Calculated properties

compound & space group & method & remark & energy of mixing from HfTi2InC and HfV2InC in the P4/mmm structure [meV/atom] \\
\hline
orthorhombic In$_2$VTi$_3$Hf$_2$C$_2$ & Fmmm, no. 69 & GGA-PBEsol & doubtful: the cell and its end members may not have kept one structure & 3.815 \\